r2SCAN+rVV10 predicts that the band of the Si-O stretch of OH bonded to Si (mixed with the motion of the slab's own bonds; one mode per cell) at the reacting site before the step O-HfCl3* + H2 → O-HfHCl2* + HCl (earlier: HfCl4 binds at O-H and loses Cl as HCl) on α-cristobalite SiO$_2$(101) with a single-silanol density of 4.9 nm⁻² (simulation cell of 1.6 nm²) has a d$_{avg}$ of the bonds involved in the stretching mode of 1.634 angstrom, a Cartesian interatomic force constant along the bond of 25.3 eV/Å² and a portion of the band attributable to the stated motion of 73 %.